Relaxed structures from a DFT study of B2H6 adsorbed on chlorinated rutile TiO2(110), with 2.6 terminal Cl and 2.6 bridging Cl per nm²

They can include metastable forms and reference structures, such as a clean host or a free molecule. Learned potentials proposed many of the starting structures, and made any amorphous part.

A slab (B2Cl6H18O75Ti36), relaxed in r2SCAN+rVV10 with the first 54 atoms held:
137
Lattice="10.9719 0 0 3.3121 10.4601 0 0 0 32" pbc="T T F"
H 0.694 0.504 5
H 3.074 2.247 5
H 5.455 3.991 5
H 7.835 5.734 5
H 10.216 7.477 5
H 12.597 9.221 5
H 6.2 1.511 5.433
O 2.484 1.582 5.391
O 4.865 3.325 5.391
H 8.581 3.255 5.433
H 10.962 4.998 5.433
O 7.245 5.068 5.391
H 2.371 6.741 5.433
O 9.626 6.812 5.391
H 4.751 8.485 5.433
O 12.007 8.555 5.391
H 7.132 10.228 5.433
O 3.415 10.299 5.391
O 6.676 0.872 6.001
O 9.057 2.615 6.001
O 11.438 4.358 6.001
O 2.846 6.102 6.001
O 5.227 7.845 6.001
O 7.608 9.588 6.001
Ti 0 0 7.27
Ti 5.486 0 7.27
O 9.032 0.152 7.27
O 4.321 1.591 7.27
Ti 2.381 1.743 7.27
Ti 7.867 1.743 7.27
O 11.413 1.895 7.27
O 6.701 3.335 7.27
Ti 4.761 3.487 7.27
Ti 10.247 3.487 7.27
O 2.821 3.639 7.27
O 9.082 5.078 7.27
Ti 1.656 5.23 7.27
Ti 7.142 5.23 7.27
O 5.202 5.382 7.27
O 11.463 6.821 7.27
Ti 4.037 6.973 7.27
Ti 9.523 6.973 7.27
O 7.583 7.125 7.27
O 2.871 8.565 7.27
Ti 6.417 8.717 7.27
Ti 11.903 8.717 7.27
O 9.963 8.869 7.27
O 5.252 10.308 7.27
O 6.676 0.872 8.538
O 9.057 2.615 8.538
O 11.438 4.358 8.538
O 2.846 6.102 8.538
O 5.227 7.845 8.538
O 7.608 9.588 8.538
O 0.031 0.002 9.271
O 2.412 1.742 9.303
O 4.763 3.456 9.293
O 7.163 5.218 9.275
O 9.547 6.971 9.284
O 11.912 8.705 9.276
Ti 5.909 4.31 10.443
Ti 13.113 9.577 10.372
O 8.628 0.71 10.53
Ti 1.29 0.924 10.504
O 10.999 2.453 10.54
Ti 9.071 2.623 10.548
O 7.138 2.751 10.544
O 2.417 4.203 10.542
O 9.504 4.489 10.541
O 4.801 5.947 10.527
Ti 8.361 6.12 10.482
O 11.895 6.247 10.533
O 7.18 7.688 10.531
O 3.298 7.992 10.532
O 9.565 9.438 10.543
Ti 7.609 9.591 10.526
O 5.688 9.732 10.541
Ti 6.698 0.849 10.569
O 4.765 1.009 10.571
Ti 11.464 4.346 10.594
Ti 2.858 6.096 10.553
Ti 5.235 7.833 10.649
Ti 10.674 7.782 10.606
Ti 3.6 2.62 10.727
O 2.385 1.723 11.849
O 4.802 3.501 11.833
O 7.167 5.216 11.771
O 9.532 6.96 11.809
O 11.924 8.721 11.804
O 3.307 10.445 11.787
O 11.464 4.364 12.504
O 2.854 6.095 12.498
O 5.23 7.844 12.543
O 7.61 9.569 12.507
O 6.715 0.873 12.579
O 9.067 2.589 12.568
Ti 7.163 5.227 13.541
Ti 11.892 8.724 13.612
Ti 3.327 10.447 13.57
Ti 7.89 1.757 13.686
O 11.414 1.864 13.833
O 6.753 3.345 13.843
O 9.081 5.072 13.834
O 5.262 5.398 13.787
Ti 3.94 6.896 13.799
O 7.578 7.085 13.827
O 2.867 8.574 13.839
Ti 6.476 8.74 13.813
O 9.988 8.859 13.841
O 5.223 10.276 13.829
O 9.048 0.137 13.864
O 4.351 1.603 13.869
O 2.859 3.606 13.866
Ti 10.403 3.578 13.855
O 11.469 6.857 13.874
Ti 8.688 10.4 13.878
Ti 2.381 1.733 14.039
Ti 4.787 3.513 14.022
Ti 1.695 5.235 13.967
Ti 9.535 6.957 14.053
O 11.475 4.367 15.035
O 2.871 6.109 15.022
O 7.587 9.563 14.997
Cl 6.671 0.789 15.662
Cl 9.109 2.649 15.653
Cl 5.255 7.804 15.669
H 11.913 8.622 15.8
H 3.312 10.383 15.821
Cl 2.321 1.645 16.245
Cl 4.913 3.708 16.229
Cl 9.442 6.94 16.265
H 13.675 8.705 16.837
B 12.395 8.996 16.832
B 13.784 10.018 16.844
H 12.497 10.302 16.826
H 11.889 8.633 17.837
H 3.289 10.378 17.865

A slab (B2Cl6H18O75Ti36), relaxed in r2SCAN+rVV10 with the first 54 atoms held:
137
Lattice="10.9719 0 0 3.3121 10.4601 0 0 0 32" pbc="T T F"
H 0.694 0.504 5
H 3.074 2.247 5
H 5.455 3.991 5
H 7.835 5.734 5
H 10.216 7.477 5
H 12.597 9.221 5
H 6.2 1.511 5.433
O 2.484 1.582 5.391
O 4.865 3.325 5.391
H 8.581 3.255 5.433
H 10.962 4.998 5.433
O 7.245 5.068 5.391
H 2.371 6.741 5.433
O 9.626 6.812 5.391
H 4.751 8.485 5.433
O 12.007 8.555 5.391
H 7.132 10.228 5.433
O 3.415 10.299 5.391
O 6.676 0.872 6.001
O 9.057 2.615 6.001
O 11.438 4.358 6.001
O 2.846 6.102 6.001
O 5.227 7.845 6.001
O 7.608 9.588 6.001
Ti 0 0 7.27
Ti 5.486 0 7.27
O 9.032 0.152 7.27
O 4.321 1.591 7.27
Ti 2.381 1.743 7.27
Ti 7.867 1.743 7.27
O 11.413 1.895 7.27
O 6.701 3.335 7.27
Ti 4.761 3.487 7.27
Ti 10.247 3.487 7.27
O 2.821 3.639 7.27
O 9.082 5.078 7.27
Ti 1.656 5.23 7.27
Ti 7.142 5.23 7.27
O 5.202 5.382 7.27
O 11.463 6.821 7.27
Ti 4.037 6.973 7.27
Ti 9.523 6.973 7.27
O 7.583 7.125 7.27
O 2.871 8.565 7.27
Ti 6.417 8.717 7.27
Ti 11.903 8.717 7.27
O 9.963 8.869 7.27
O 5.252 10.308 7.27
O 6.676 0.872 8.538
O 9.057 2.615 8.538
O 11.438 4.358 8.538
O 2.846 6.102 8.538
O 5.227 7.845 8.538
O 7.608 9.588 8.538
O 0.029 0.002 9.269
O 2.415 1.745 9.3
O 4.762 3.458 9.296
O 7.162 5.219 9.277
O 9.548 6.973 9.288
O 11.908 8.704 9.277
Ti 5.908 4.311 10.446
Ti 13.105 9.574 10.367
O 8.628 0.71 10.533
Ti 1.292 0.927 10.492
O 10.998 2.453 10.54
Ti 9.069 2.624 10.549
O 7.137 2.752 10.543
O 2.417 4.204 10.544
O 9.504 4.49 10.539
O 4.801 5.948 10.528
Ti 8.361 6.12 10.479
O 11.895 6.248 10.534
O 7.179 7.688 10.533
O 3.297 7.992 10.528
O 9.565 9.438 10.547
Ti 7.61 9.591 10.529
O 5.688 9.732 10.538
Ti 6.696 0.85 10.572
O 4.764 1.01 10.57
Ti 11.463 4.346 10.597
Ti 2.857 6.097 10.552
Ti 5.234 7.835 10.646
Ti 10.674 7.783 10.618
Ti 3.6 2.621 10.733
O 2.383 1.722 11.846
O 4.801 3.501 11.837
O 7.167 5.216 11.774
O 9.53 6.959 11.815
O 11.93 8.719 11.81
O 3.311 10.44 11.775
O 11.461 4.368 12.504
O 2.853 6.103 12.499
O 5.226 7.845 12.542
O 7.609 9.572 12.508
O 6.709 0.879 12.58
O 9.061 2.6 12.566
Ti 7.162 5.227 13.544
Ti 3.327 10.452 13.542
Ti 11.894 8.731 13.628
Ti 7.89 1.76 13.688
O 9.057 0.149 13.845
O 11.407 1.865 13.819
O 9.079 5.078 13.84
O 5.26 5.398 13.795
Ti 3.946 6.894 13.799
O 7.576 7.087 13.828
Ti 6.475 8.742 13.814
O 9.989 8.863 13.837
O 5.218 10.277 13.821
O 4.341 1.603 13.88
O 6.747 3.348 13.852
O 2.852 3.603 13.87
Ti 10.397 3.582 13.858
O 11.471 6.862 13.878
O 2.871 8.586 13.864
Ti 8.688 10.405 13.884
Ti 2.37 1.731 14.044
Ti 4.782 3.511 14.031
Ti 1.692 5.237 13.965
Ti 9.533 6.964 14.051
O 11.473 4.371 15.035
O 2.876 6.102 15.021
O 7.586 9.564 14.998
Cl 9.115 2.643 15.646
Cl 6.681 0.785 15.658
Cl 5.248 7.818 15.666
H 11.821 8.712 15.795
Cl 2.244 1.604 16.248
Cl 4.885 3.692 16.238
Cl 9.448 6.966 16.265
H 13.376 9.925 16.463
B 12.707 8.949 16.58
H 13.448 7.889 16.692
H 12.141 8.925 17.751
H 12.184 6.884 17.945
B 12.892 7.833 17.897
H 2.758 8.066 18.703

A slab (B2Cl6H18O75Ti36), relaxed in r2SCAN+rVV10 with the first 54 atoms held:
137
Lattice="10.9719 0 0 3.3121 10.4601 0 0 0 32" pbc="T T F"
H 0.694 0.504 5
H 3.074 2.247 5
H 5.455 3.991 5
H 7.835 5.734 5
H 10.216 7.477 5
H 12.597 9.221 5
H 6.2 1.511 5.433
O 2.484 1.582 5.391
O 4.865 3.325 5.391
H 8.581 3.255 5.433
H 10.962 4.998 5.433
O 7.245 5.068 5.391
H 2.371 6.741 5.433
O 9.626 6.812 5.391
H 4.751 8.485 5.433
O 12.007 8.555 5.391
H 7.132 10.228 5.433
O 3.415 10.299 5.391
O 6.676 0.872 6.001
O 9.057 2.615 6.001
O 11.438 4.358 6.001
O 2.846 6.102 6.001
O 5.227 7.845 6.001
O 7.608 9.588 6.001
Ti 0 0 7.27
Ti 5.486 0 7.27
O 9.032 0.152 7.27
O 4.321 1.591 7.27
Ti 2.381 1.743 7.27
Ti 7.867 1.743 7.27
O 11.413 1.895 7.27
O 6.701 3.335 7.27
Ti 4.761 3.487 7.27
Ti 10.247 3.487 7.27
O 2.821 3.639 7.27
O 9.082 5.078 7.27
Ti 1.656 5.23 7.27
Ti 7.142 5.23 7.27
O 5.202 5.382 7.27
O 11.463 6.821 7.27
Ti 4.037 6.973 7.27
Ti 9.523 6.973 7.27
O 7.583 7.125 7.27
O 2.871 8.565 7.27
Ti 6.417 8.717 7.27
Ti 11.903 8.717 7.27
O 9.963 8.869 7.27
O 5.252 10.308 7.27
O 6.676 0.872 8.538
O 9.057 2.615 8.538
O 11.438 4.358 8.538
O 2.846 6.102 8.538
O 5.227 7.845 8.538
O 7.608 9.588 8.538
O 0.029 0.002 9.268
O 2.415 1.745 9.3
O 4.763 3.458 9.296
O 7.162 5.219 9.277
O 9.548 6.972 9.288
O 11.908 8.704 9.277
Ti 5.908 4.311 10.446
Ti 13.106 9.573 10.367
O 8.628 0.71 10.533
Ti 1.293 0.926 10.492
O 10.998 2.453 10.54
Ti 9.07 2.623 10.55
O 7.137 2.752 10.543
O 2.417 4.204 10.544
O 9.504 4.49 10.54
O 4.801 5.948 10.528
Ti 8.362 6.119 10.479
O 11.895 6.248 10.534
O 7.18 7.688 10.532
O 3.298 7.992 10.528
O 9.566 9.438 10.547
Ti 7.611 9.59 10.529
O 5.688 9.732 10.538
Ti 6.696 0.851 10.572
O 4.764 1.01 10.57
Ti 11.464 4.346 10.597
Ti 2.857 6.097 10.552
Ti 5.235 7.834 10.646
Ti 10.674 7.783 10.618
Ti 3.601 2.621 10.732
O 2.383 1.722 11.845
O 4.801 3.501 11.837
O 7.167 5.216 11.774
O 9.53 6.959 11.814
O 11.93 8.719 11.81
O 3.311 10.44 11.774
O 11.461 4.367 12.504
O 2.854 6.102 12.498
O 5.227 7.844 12.542
O 7.61 9.572 12.508
O 6.71 0.879 12.58
O 9.061 2.6 12.566
Ti 7.162 5.227 13.544
Ti 3.327 10.452 13.541
Ti 11.894 8.731 13.628
Ti 7.89 1.76 13.688
O 9.057 0.149 13.845
O 11.407 1.865 13.819
O 9.079 5.078 13.841
O 5.26 5.398 13.795
Ti 3.946 6.895 13.798
O 7.576 7.087 13.829
Ti 6.475 8.742 13.814
O 9.989 8.863 13.837
O 5.219 10.277 13.821
O 4.341 1.603 13.88
O 6.748 3.348 13.852
O 2.852 3.603 13.869
Ti 10.397 3.582 13.859
O 11.471 6.861 13.877
O 2.872 8.586 13.863
Ti 8.688 10.405 13.884
Ti 2.37 1.731 14.044
Ti 4.781 3.51 14.031
Ti 1.692 5.238 13.965
Ti 9.534 6.964 14.051
O 11.474 4.37 15.035
O 2.876 6.102 15.02
O 7.586 9.564 14.998
Cl 9.116 2.642 15.646
Cl 6.682 0.784 15.658
Cl 5.248 7.818 15.667
H 11.825 8.71 15.794
Cl 2.244 1.604 16.248
Cl 4.886 3.691 16.238
Cl 9.45 6.967 16.265
H 13.375 9.934 16.454
B 12.709 8.957 16.578
H 13.454 7.901 16.701
H 12.142 8.942 17.749
B 12.896 7.854 17.906
H 12.191 6.903 17.962
H 2.762 8.098 18.709

A slab (B2Cl6H18O75Ti36), relaxed in r2SCAN+rVV10 with the first 54 atoms held:
137
Lattice="10.9719 0 0 3.3121 10.4601 0 0 0 32" pbc="T T F"
H 0.694 0.504 5
H 3.074 2.247 5
H 5.455 3.991 5
H 7.835 5.734 5
H 10.216 7.477 5
H 12.597 9.221 5
H 6.2 1.511 5.433
O 2.484 1.582 5.391
O 4.865 3.325 5.391
H 8.581 3.255 5.433
H 10.962 4.998 5.433
O 7.245 5.068 5.391
H 2.371 6.741 5.433
O 9.626 6.812 5.391
H 4.751 8.485 5.433
O 12.007 8.555 5.391
H 7.132 10.228 5.433
O 3.415 10.299 5.391
O 6.676 0.872 6.001
O 9.057 2.615 6.001
O 11.438 4.358 6.001
O 2.846 6.102 6.001
O 5.227 7.845 6.001
O 7.608 9.588 6.001
Ti 0 0 7.27
Ti 5.486 0 7.27
O 9.032 0.152 7.27
O 4.321 1.591 7.27
Ti 2.381 1.743 7.27
Ti 7.867 1.743 7.27
O 11.413 1.895 7.27
O 6.701 3.335 7.27
Ti 4.761 3.487 7.27
Ti 10.247 3.487 7.27
O 2.821 3.639 7.27
O 9.082 5.078 7.27
Ti 1.656 5.23 7.27
Ti 7.142 5.23 7.27
O 5.202 5.382 7.27
O 11.463 6.821 7.27
Ti 4.037 6.973 7.27
Ti 9.523 6.973 7.27
O 7.583 7.125 7.27
O 2.871 8.565 7.27
Ti 6.417 8.717 7.27
Ti 11.903 8.717 7.27
O 9.963 8.869 7.27
O 5.252 10.308 7.27
O 6.676 0.872 8.538
O 9.057 2.615 8.538
O 11.438 4.358 8.538
O 2.846 6.102 8.538
O 5.227 7.845 8.538
O 7.608 9.588 8.538
O 0.028 0.002 9.269
O 2.415 1.745 9.3
O 4.762 3.458 9.296
O 7.162 5.219 9.277
O 9.548 6.973 9.288
O 11.908 8.704 9.277
Ti 5.908 4.311 10.446
Ti 13.105 9.574 10.367
O 8.628 0.711 10.533
Ti 1.293 0.926 10.492
O 10.998 2.453 10.54
Ti 9.07 2.623 10.55
O 7.137 2.752 10.543
O 2.417 4.204 10.544
O 9.504 4.49 10.539
O 4.801 5.948 10.528
Ti 8.362 6.119 10.479
O 11.895 6.248 10.534
O 7.179 7.688 10.533
O 3.297 7.993 10.528
O 9.565 9.438 10.547
Ti 7.611 9.59 10.529
O 5.688 9.732 10.538
Ti 6.696 0.852 10.572
O 4.764 1.01 10.57
Ti 11.464 4.346 10.597
Ti 2.857 6.098 10.552
Ti 5.235 7.834 10.646
Ti 10.673 7.783 10.618
Ti 3.6 2.621 10.732
O 2.383 1.722 11.846
O 4.801 3.501 11.837
O 7.167 5.216 11.774
O 9.53 6.959 11.814
O 11.93 8.719 11.81
O 3.311 10.44 11.775
O 11.461 4.368 12.504
O 2.854 6.102 12.498
O 5.227 7.844 12.542
O 7.609 9.572 12.508
O 6.709 0.879 12.58
O 9.061 2.601 12.566
Ti 7.162 5.227 13.544
Ti 3.327 10.452 13.542
Ti 11.894 8.73 13.628
Ti 7.89 1.76 13.688
O 9.057 0.149 13.845
O 11.407 1.865 13.819
O 9.079 5.078 13.841
O 5.26 5.398 13.795
Ti 3.946 6.894 13.798
O 7.576 7.087 13.829
Ti 6.475 8.742 13.814
O 9.989 8.863 13.837
O 5.218 10.277 13.822
O 4.34 1.603 13.88
O 6.747 3.348 13.852
O 2.852 3.603 13.87
Ti 10.397 3.582 13.859
O 11.471 6.862 13.877
O 2.871 8.586 13.864
Ti 8.688 10.405 13.884
Ti 2.371 1.731 14.044
Ti 4.782 3.51 14.031
Ti 1.692 5.237 13.965
Ti 9.534 6.964 14.052
O 11.474 4.371 15.035
O 2.876 6.102 15.02
O 7.586 9.564 14.998
Cl 9.116 2.643 15.646
Cl 6.681 0.785 15.657
Cl 5.248 7.818 15.666
H 11.821 8.715 15.796
Cl 2.244 1.604 16.248
Cl 4.885 3.692 16.238
Cl 9.451 6.966 16.266
H 13.375 9.934 16.455
B 12.712 8.954 16.576
H 13.454 7.894 16.679
H 12.152 8.925 17.75
H 12.205 6.885 17.941
B 12.91 7.836 17.889
H 2.781 8.072 18.689

A slab (B2Cl6H18O75Ti36), relaxed in r2SCAN+rVV10 with the first 54 atoms held:
137
Lattice="10.9719 0 0 3.3121 10.4601 0 0 0 32" pbc="T T F"
H 0.694 0.504 5
H 3.074 2.247 5
H 5.455 3.991 5
H 7.835 5.734 5
H 10.216 7.477 5
H 12.597 9.221 5
H 6.2 1.511 5.433
O 2.484 1.582 5.391
O 4.865 3.325 5.391
H 8.581 3.255 5.433
H 10.962 4.998 5.433
O 7.245 5.068 5.391
H 2.371 6.741 5.433
O 9.626 6.812 5.391
H 4.751 8.485 5.433
O 12.007 8.555 5.391
H 7.132 10.228 5.433
O 3.415 10.299 5.391
O 6.676 0.872 6.001
O 9.057 2.615 6.001
O 11.438 4.358 6.001
O 2.846 6.102 6.001
O 5.227 7.845 6.001
O 7.608 9.588 6.001
Ti 0 0 7.27
Ti 5.486 0 7.27
O 9.032 0.152 7.27
O 4.321 1.591 7.27
Ti 2.381 1.743 7.27
Ti 7.867 1.743 7.27
O 11.413 1.895 7.27
O 6.701 3.335 7.27
Ti 4.761 3.487 7.27
Ti 10.247 3.487 7.27
O 2.821 3.639 7.27
O 9.082 5.078 7.27
Ti 1.656 5.23 7.27
Ti 7.142 5.23 7.27
O 5.202 5.382 7.27
O 11.463 6.821 7.27
Ti 4.037 6.973 7.27
Ti 9.523 6.973 7.27
O 7.583 7.125 7.27
O 2.871 8.565 7.27
Ti 6.417 8.717 7.27
Ti 11.903 8.717 7.27
O 9.963 8.869 7.27
O 5.252 10.308 7.27
O 6.676 0.872 8.538
O 9.057 2.615 8.538
O 11.438 4.358 8.538
O 2.846 6.102 8.538
O 5.227 7.845 8.538
O 7.608 9.588 8.538
O 2.424 1.743 9.328
O 4.762 3.446 9.322
O 7.169 5.207 9.304
O 9.549 6.957 9.311
O 11.908 8.685 9.296
O 3.358 10.458 9.288
Ti 13.116 9.581 10.363
O 8.635 0.706 10.535
Ti 1.301 0.926 10.505
Ti 6.692 0.853 10.518
Ti 9.069 2.604 10.482
Ti 5.904 4.301 10.461
Ti 11.464 4.34 10.492
O 4.801 5.944 10.541
Ti 2.86 6.092 10.48
Ti 8.354 6.093 10.488
O 7.176 7.677 10.546
Ti 5.241 7.834 10.524
O 3.3 7.987 10.547
Ti 7.621 9.58 10.497
O 4.766 1.003 10.593
O 11.007 2.452 10.556
O 7.143 2.748 10.57
O 2.421 4.202 10.561
O 9.514 4.488 10.573
O 11.898 6.244 10.554
Ti 10.674 7.788 10.58
O 9.57 9.428 10.551
O 5.686 9.722 10.563
Ti 3.603 2.611 10.744
O 7.156 5.22 11.806
O 11.936 8.731 11.816
O 14.272 10.435 11.805
O 2.389 1.714 11.879
O 4.803 3.497 11.873
O 9.538 6.962 11.854
O 11.489 4.345 12.542
O 2.874 6.092 12.549
O 7.627 9.556 12.534
O 6.727 0.859 12.617
O 9.076 2.567 12.604
O 5.212 7.827 12.588
Ti 7.169 5.219 13.567
Ti 11.917 8.709 13.59
Ti 3.331 10.441 13.561
Ti 7.868 1.708 13.745
Ti 10.324 3.487 13.723
Ti 4.048 6.949 13.718
O 11.418 1.87 13.835
O 9.089 5.043 13.791
Ti 1.728 5.181 13.8
O 5.245 5.389 13.83
O 11.507 6.845 13.832
Ti 6.521 8.739 13.834
O 5.223 10.268 13.846
O 9.073 0.121 13.931
O 4.343 1.596 13.893
O 6.754 3.338 13.872
O 2.837 3.616 13.89
Ti 9.568 6.945 13.91
O 7.595 7.072 13.869
O 2.874 8.569 13.889
O 10.01 8.845 13.874
Ti 8.711 10.38 13.88
Ti 2.395 1.688 14.04
Ti 4.811 3.487 14.016
O 7.601 9.559 15.031
O 11.453 4.43 15.098
O 2.786 6.113 15.141
Cl 6.698 0.783 15.685
Cl 9.16 2.684 15.656
Cl 5.236 7.788 15.679
H 10.942 4.946 15.75
Cl 4.906 3.669 16.239
Cl 9.624 6.776 16.217
Cl 2.248 1.605 16.253
B 2.449 6.67 16.38
H 13.255 7.851 16.465
H 12.342 6.103 16.943
H 3.289 6.272 17.355
H 2.357 4.495 17.702
B 2.231 5.668 17.812
H 12.918 6.221 18.823

A slab (B2Cl6H18O75Ti36, net moment 2 μB), relaxed in r2SCAN+rVV10 with the first 54 atoms held:
137
Lattice="10.9719 0 0 3.3121 10.4601 0 0 0 32" pbc="T T F"
H 0.694 0.504 5
H 3.074 2.247 5
H 5.455 3.991 5
H 7.835 5.734 5
H 10.216 7.477 5
H 12.597 9.221 5
H 6.2 1.511 5.433
O 2.484 1.582 5.391
O 4.865 3.325 5.391
H 8.581 3.255 5.433
H 10.962 4.998 5.433
O 7.245 5.068 5.391
H 2.371 6.741 5.433
O 9.626 6.812 5.391
H 4.751 8.485 5.433
O 12.007 8.555 5.391
H 7.132 10.228 5.433
O 3.415 10.299 5.391
O 6.676 0.872 6.001
O 9.057 2.615 6.001
O 11.438 4.358 6.001
O 2.846 6.102 6.001
O 5.227 7.845 6.001
O 7.608 9.588 6.001
Ti 0 0 7.27
Ti 5.486 0 7.27
O 9.032 0.152 7.27
O 4.321 1.591 7.27
Ti 2.381 1.743 7.27
Ti 7.867 1.743 7.27
O 11.413 1.895 7.27
O 6.701 3.335 7.27
Ti 4.761 3.487 7.27
Ti 10.247 3.487 7.27
O 2.821 3.639 7.27
O 9.082 5.078 7.27
Ti 1.656 5.23 7.27
Ti 7.142 5.23 7.27
O 5.202 5.382 7.27
O 11.463 6.821 7.27
Ti 4.037 6.973 7.27
Ti 9.523 6.973 7.27
O 7.583 7.125 7.27
O 2.871 8.565 7.27
Ti 6.417 8.717 7.27
Ti 11.903 8.717 7.27
O 9.963 8.869 7.27
O 5.252 10.308 7.27
O 6.676 0.872 8.538
O 9.057 2.615 8.538
O 11.438 4.358 8.538
O 2.846 6.102 8.538
O 5.227 7.845 8.538
O 7.608 9.588 8.538
O 0.04 0.007 9.29
O 2.419 1.748 9.33
O 4.758 3.454 9.324
O 7.162 5.215 9.306
O 9.543 6.964 9.312
O 11.903 8.694 9.298
Ti 13.117 9.58 10.366
O 8.633 0.71 10.544
Ti 1.3 0.926 10.507
Ti 6.691 0.855 10.51
Ti 9.066 2.604 10.471
Ti 5.902 4.303 10.464
Ti 11.463 4.34 10.482
O 4.798 5.949 10.546
Ti 2.859 6.093 10.472
Ti 8.355 6.092 10.49
Ti 5.243 7.839 10.515
O 3.297 7.993 10.544
Ti 7.624 9.582 10.495
O 4.762 1.008 10.593
O 11.004 2.455 10.559
O 7.139 2.752 10.576
O 2.419 4.207 10.568
O 9.511 4.493 10.57
O 11.895 6.248 10.56
O 7.172 7.68 10.556
Ti 10.675 7.787 10.581
O 9.568 9.43 10.55
O 5.683 9.726 10.569
Ti 3.602 2.611 10.745
O 7.154 5.224 11.81
O 11.932 8.737 11.819
O 14.27 10.439 11.808
O 2.385 1.72 11.883
O 4.798 3.501 11.877
O 9.535 6.967 11.857
O 11.487 4.348 12.547
O 7.627 9.561 12.539
O 6.721 0.861 12.626
O 9.072 2.575 12.612
O 2.87 6.098 12.556
O 5.207 7.834 12.597
Ti 7.168 5.222 13.569
Ti 11.914 8.715 13.591
Ti 3.328 10.444 13.564
Ti 7.864 1.713 13.741
Ti 10.323 3.49 13.723
Ti 4.044 6.953 13.717
O 11.414 1.874 13.836
O 9.087 5.049 13.794
Ti 1.723 5.185 13.798
O 5.242 5.394 13.832
O 11.503 6.849 13.834
Ti 6.518 8.742 13.832
O 5.221 10.273 13.849
O 9.069 0.127 13.932
O 4.34 1.6 13.898
O 6.75 3.343 13.874
O 2.834 3.621 13.892
Ti 9.566 6.95 13.91
O 7.591 7.077 13.87
O 2.869 8.574 13.893
O 10.007 8.85 13.878
Ti 8.707 10.386 13.886
Ti 2.392 1.693 14.04
Ti 4.806 3.493 14.016
O 7.597 9.561 15.032
O 11.45 4.433 15.099
O 2.781 6.118 15.143
Cl 6.695 0.79 15.689
Cl 9.156 2.691 15.659
Cl 5.231 7.792 15.68
H 10.942 4.943 15.757
Cl 4.902 3.676 16.239
Cl 9.62 6.784 16.218
Cl 2.244 1.613 16.253
B 2.443 6.676 16.381
H 13.253 7.857 16.466
H 12.333 6.114 16.941
H 3.28 6.275 17.358
H 2.341 4.501 17.703
B 2.218 5.675 17.812
H 12.903 6.228 18.823
